[GGA-PBE] Li4Br3Cl (Pm-3m): aggregate shear-wave velocity V_S = 2.326 km/s, Debye temperature from elastic wave velocities = 283.0 K